With DFT-LDA, we obtain for face-centered cubic Au an elastic constant C44 of 39.62 GPa. Experimentally, Au (Fm-3m) has a C44 of 42 GPa (fcc, 298 K).